Computed values

| Formula | Symmetry | Case | Functional | Remark | Ionization energy [eV] |
|---|---|---|---|---|---|
| monoclinic WZn₂O₄ | C2/c | (001) facet, t_film = 8.7 Å | PBEsol | doubtful: the cells may differ in a second way, such as a distortion that only some of them made, so their differences needn't come from the stated change | 5.22 |
| trigonal Y₂Cs₂S₃Te | P3m1 | (11-20) facet, t_film = 8.3 Å | HSE06 | - | 4.30 |
| monoclinic Sn₂CaK₂S₄ | C2/m | (010) facet, t_film = 6.0 Å | PBEsol | - | 4.26 |
| monoclinic CuSr₂P₂O₈ | C2/m | (001) facet, t_film = 12.6 Å | PBEsol | not the ground state | 5.36 |